Computed values

1. orthorhombic TiWB2(001) slab (space group Amm2): r²SCAN E_surf 3.79 J/m²